Calculated properties

With DFT (PBEsol), we obtain for D019 WIr3 in P63/mmc (+6.75% shear strain between [11-20] and [1-100]) a density of states N(E) averaged over approximately E$_{F}$ ± 0.2 eV of 0.554 states/eV per atom, a strain-induced change in total energy of 47.60 meV/atom and a τ$_{shear}$ of 15.51 GPa.
With PET-MAD-S 1.6+D3(BJ) (machine-learned potential), we obtain for W2TiS5Te in Cm an isotropic shear modulus μ (Hill approximation) of 24.59 GPa, a VRH-averaged elastic modulus E of 61.67 GPa and a VRH Poisson's ratio of 0.254.
Calculations on Pt$_{3}$Sc$_{2}$Ca in P4/mmm (+1.5% uniaxial strain along [001]) with DFT (PBEsol) yield a mean atomic volume of 18.5 Å3/atom.
With DFT (PBEsol), we obtain for FeCaSb$_{2}$ in P4/nmm (at 2 GPa) (remark: doubtful) a MAE (positive for easy axis) of -0.055 meV/atom.
With DFT (PBEsol), we obtain for GeTiO3 in Pm-3m a m$_{e}$* of 0.27 m0.
With DFT (LDA), we obtain for Al2Si4Se11 in P-1 a calculated energy band gap of 1.55 eV.
Calculations on ScLaO$_{3}$ in P2/c with hybrid DFT (HSE06) yield a m$_{e}$* of 1.20 m0.
With r²SCAN+D3(BJ), we obtain for SnAu$_{3}$Mg$_{4}$ in R$\bar{3}$m (on the lattice of Mg4Au3Ga) a density of states N(E) averaged over approximately E$_{F}$ ± 0.2 eV of 0.264 states/eV per atom.
Calculations on WCrMo in P$\bar{4}$m2 with DFT (r2SCAN) yield a mass density of 12.38 g/cm^3, a mean nearest-neighbor separation of 2.530 Å, an a of 5.058 Å, a lattice constant c of 6.958 Å and a mean distance d$_{avg}$ of the 16 nearest atoms from the Mo site of 2.973 Å.
Calculations on AgInZnSiTe4 in I-4 with DFT (PBEsol) yield a heat of formation of -0.02 eV atom⁻¹.
Calculations on GdAuOS in Cmme with mBEEF yield a total magnetic moment per atom of 1.75 μB per atom.
Calculations on Sb$_{2}$Te$_{3}$ in Fmm2 with PET-OMAD-S (machine-learned potential) (remark: doubtful: it includes the strain energy of another functional's geometry) yield a heat of formation of -0.10 eV atom⁻¹. As measured, Sb2Te3 (R-3m) has a formation enthalpy of -0.1171 eV/atom (273 K, metal solution calorimetry).
With DFT (r2SCAN), we obtain for Al$_{2}$Ga$_{2}$N$_{3}$Sb in Cm a mean distance d$_{avg}$ of the 4 nearest atoms from the Sb site of 2.681 Å.
With DFT (r2SCAN), we obtain for TlMoOF$_{2}$ in P4/mmm (remark: doubtful) a total magnetic moment per atom of 0.21 μB per atom.
With DFT (r2SCAN), we obtain for Cu$_{5}$Ru$_{4}$Co$_{3}$ in P3m1 a mass density of 10.12 g/cm^3, a mean nearest-neighbor separation of 2.535 Å, an a of 2.608 Å, a lattice constant c of 25.06 Å and a mean distance d$_{avg}$ of the 12 nearest atoms from the Ru site of 2.617 Å.
Calculations on Al4Se4TeS in Pmm2 (-1.5% biaxial strain in the (100) plane) with hybrid DFT (HSE06) yield a calculated energy band gap of 3.24 eV.
Calculations on GeS2 in I-42d (+3% uniaxial strain along [001], other dimensions held) with LDA+SOC yield a calculated energy band gap of 2.46 eV. Measurements on unstrained GeS2 (amorphous, glass) find an optical gap of 3.2 eV (approximate).
With DFT (PBEsol), we obtain for Bi$_{4}$Sc$_{2}$Ba$_{3}$ in C2/m (+0.75% biaxial strain in the (100) plane) a strain-induced change in total energy of 0.589 meV/atom and an average in-plane normal stress (+ tensile, − compressive) of 0.395 GPa.
With hybrid DFT (HSE06), we obtain for RhUP$_{2}$ in P4/nmm (remark: doubtful: it includes the strain energy of another functional's geometry) a heat of formation of -1.00 eV atom⁻¹.
With GAM, we obtain for Zn$_{3}$STe$_{2}$ in P3m1 a Debye temperature from elastic constants of 228.9 K.
With DFT (r2SCAN), we obtain for V$_{2}$Zr$_{2}$B$_{3}$ in C2/m (-1% biaxial strain in the (010) plane) a maximum first-shell V–neighbour separation r$_{max}$ of 2.114 Å and a strain perpendicular to the (010) plane of 0.630 %.
Calculations on Zn$_{3}$Cd$_{2}$S$_{3}$Se$_{2}$ in R$\bar{3}$m with MACE-MPA-0 (machine-learned potential) yield a min. optical phonon freq. at Γ (imag. as negative) of -88.85 1/cm.
With HSE06+D3, we obtain for Sc$_{6}$S$_{2}$Se$_{2}$Te$_{5}$ in C2/m a calculated E$_{g}$ (direct) of 1.450 eV.
Calculations on InHf$_{2}$O in P6$_{3}$/mmc with DFT (LDA) yield a calculated energy band gap of 0.00 eV.
Calculations on Y2Se3 in R-3 with DFT (PBEsol) yield a heat of formation of -1.87 eV atom⁻¹.
Calculations on KIrS2 in R-3m with DFT (r2SCAN) yield a mean atomic volume of 20.0 Å3/atom.
Calculations on Ga$_{2}$F$_{3}$ in C2/m (at 16 GPa) with DFT (r2SCAN) yield a mean atomic volume of 11.5 Å3/atom.
Calculations on Ru$_{3}$Fe in I4/mmm with DFT (PBEsol) yield a total magnetic moment per atom of 0.00 μB per atom.
With GAM, we obtain for GaLiGeSe$_{4}$ in I$\bar{4}$ a m$_{e}$* of 0.27 m0.
With DFT (LDA), we obtain for PtFeB$_{2}$ in Amm2 (on the lattice of FeCoB2) a total magnetic moment per atom of 0.08 μB per atom.
Calculations on PdUSb$_{2}$ in P4/nmm (+3% biaxial strain in the (001) plane) with DFT (PBEsol) yield a strain perpendicular to the (001) plane of -3.129 %.
Calculations on WYN$_{3}$ in Pmc2$_{1}$ with RPA@r²SCAN (remark: doubtful: it includes the strain energy of another functional's geometry) yield a heat of formation of -1.01 eV atom⁻¹.